DFT results

Compound; Space group; Method; Intensity reflection coefficient at 450 nm [%]; Intensity reflection coefficient at 550 nm [%]; Intensity reflection coefficient at 633 nm [%]; Intensity reflection coefficient at 650 nm [%]
BNi₃Sr; Imma; r2SCAN; 51; 59; 60; 60
Ga₂LaMg₃; C2/m; r2SCAN; 60; 60; 59; 59
AuCu₃In; Imma; r2SCAN; 55; 66; 69; 71
CaMgPt2P2; Pmc21; r2SCAN; 43; 44; 44; 45
Pd₂PuSi₂; I4/mmm; r2SCAN; 41; 51; 52; 54
AgPd₃Sr₄; Pmm2; r2SCAN; 45; 48; 50; 50
Zr2Pd9Zn; P4/mmm; r2SCAN; 61; 63; 60; 59
A-site-ordered perovskite Cu₃DyMn₄O₁₂; -; r2SCAN+U; 28; 22; 24; 25
NiScZn₃; Pm-3m; r2SCAN; 48; 56; 67; 68
YCuSn2; P4/nmm; r2SCAN; 48; 45; 63; 66
Ga₃Mg; I4/mmm; r2SCAN; 88; 88; 88; 87
CsHgNa₃; P2₁/m; r2SCAN; 74; 73; 71; 71
CrFeNi2; I-4m2; r2SCAN; 63; 64; 64; 64
La2Pd2Cu; Immm; r2SCAN; 44; 46; 55; 56
BiGa₂Sn₂; P4/mbm; r2SCAN+rVV10; 83; 85; 87; 87
Bi₃Ca₂In; C2/c; r2SCAN+rVV10; 51; 55; 62; 63
MnS₂Sb; R-3m; r2SCAN; 46; 48; 54; 53
Al₇Au₃Ce; R-3c; r2SCAN; 56; 57; 59; 58
AlPd₆Y; P4/mmm; r2SCAN; 57; 58; 55; 54
Al₅Cu₂Y; Immm; r2SCAN; 66; 64; 59; 59
AuBNi₃Y; P6/mmm; r2SCAN; 49; 56; 59; 59
Pt₄Rh₄V; I4/mmm; r2SCAN; 75; 77; 79; 79
Ge₂LaTa₄; Cmmm; r2SCAN; 47; 49; 51; 52
AuSiSrZn₂; I4mm; r2SCAN; 55; 53; 48; 47
CaLaMg4; Imm2; r2SCAN; 58; 67; 70; 71
CaGePd; P-62m; r2SCAN; 44; 56; 56; 55
Zr3AuIn2; P4/mmm; r2SCAN; 44; 45; 48; 49
BiPt₂Te; P-6m2; r2SCAN; 57; 64; 67; 68
Rh₅Sn; Cmmm; r2SCAN; 67; 68; 71; 72
Mg₁₁Rh₂; I-43m; r2SCAN; 67; 66; 64; 65
AlAuNiZr; P6₃mc; r2SCAN; 52; 48; 44; 43
CsNiS₃Ta; P2₁/m; r2SCAN; 25; 29; 27; 28